DFT results

In the lab, Ru (P63/mmc) shows a Young's modulus of 431.49 GPa (polycrystal, 298 K). In the lab, Ru (hcp, P63/mmc) shows a shear modulus of 173 GPa (298 K, annealed). LDA predicts that Ru (Fm-3m) has a density of states within about 0.2 eV of the Fermi level of 1.022 states/eV per atom, a mean Fermi velocity of 7.123 10⁵ m/s, a shear modulus (Hill average) of 203.2 GPa, a Young's modulus (Hill average) of 514.1 GPa, an elastic constant C11 of 542.1 GPa and an elastic constant C12 of 276.3 GPa.
PBE gives NiMo (P4/mmm) a density of states within about 0.2 eV of the Fermi level of 1.086 states/eV per atom, a mean Fermi velocity of 3.945 10⁵ m/s, a shear modulus (Hill average) of 90.33 GPa, a Young's modulus (Hill average) of 240.3 GPa, an elastic constant C11 of 424.9 GPa and an elastic constant C12 of 102.8 GPa.
PBEsol predicts that tetragonal BaMn2As2 (I4/mmm) (biaxially strained by +1% in the (001) plane) (remark: doubtful) has a density of states within about 0.2 eV of the Fermi level of 0.177 states/eV per atom.
revPBE gives trigonal IrRhCo2 (P3m1) (remark: doubtful: the average over energy may be far from the value at the Fermi level itself, and can even change the other way) a density of states within about 0.2 eV of the Fermi level of 1.046 states/eV per atom.
WC predicts that orthorhombic Ti2TaMoSi4 (Pmm2) has a density of states within about 0.2 eV of the Fermi level of 0.436 states/eV per atom.
PBEsol gives tetragonal CaCdO2 (P4/mmm) a density of states within about 0.2 eV of the Fermi level of 0.101 states/eV per atom.
PBE+D2 predicts that tetragonal ScNbGa2 (P4/mmm) has a density of states within about 0.2 eV of the Fermi level of 0.677 states/eV per atom and a mean Fermi velocity of 2.900 10⁵ m/s.
rSCAN gives monoclinic TiIrRu2Si4 (Pm) a density of states within about 0.2 eV of the Fermi level of 0.386 states/eV per atom.
PBEsol predicts that trigonal HfWCN (P3m1) has a density of states within about 0.2 eV of the Fermi level of 0.361 states/eV per atom and a mean Fermi velocity of 3.681 10⁵ m/s.
LDA+SOC gives trigonal HfV2C2Si (P3m1) a density of states within about 0.2 eV of the Fermi level of 0.632 states/eV per atom.
PBEsol predicts that rhombohedral TiCrCo2Sb2 (R3m) (uniaxial strain ∥ [11-20]: +1.5%, transverse dimensions constant) has a density of states within about 0.2 eV of the Fermi level of 0.560 states/eV per atom, a spin polarisation near the Fermi level of 99.88 %, a largest spin moment on one atom of 2.478 μB, an energy relative to the unstrained cell of 2.534 meV/atom and a uniaxial stress, positive in tension of 3.417 GPa.
vdW-DF-C09 predicts that cubic Ga4N (Pm-3m) (keeping the Fe4N lattice) has a density of states within about 0.2 eV of the Fermi level of 0.323 states/eV per atom.